compound; symmetry; method; remark; result
Ca3In2O6; I4/mmm; r2SCAN; -; "density 4.649 g/cm³; mean distance to the nearest neighbour 2.119 Å; lattice constant a 4.058 Å; lattice constant c 19.34 Å; mean distance from the In site to its 5 nearest neighbours 2.067 Å"
strontium tin selenide SrSn₂Se₃; P3̄m1, trigonal; TASK; -; hole mass (harmonic mean over directions) 0.209 m_e
CoPt3Si8; Cmmm; HSE06; -; elastic Debye temperature 303.5 K
SnPbSi₂O₈; Cmm2, orthorhombic; PBEsol; doubtful; static dielectric constant 20.7
ordered Al₀.₇₅In₀.₂₅N; P4̄3m, cubic; PBEsol; -; static dielectric constant 9.5
NiCo4Pd; P2/m; PET-OMat-S (machine-learned potential); -; volume 11.7 Å³ per atom
Ga₄CN₂O; I4̄2m, tetragonal; HSE12s; -; volume 11.6 Å³ per atom
RbBaSb; P63/mmc; HSE06; -; formation energy -0.69 eV per atom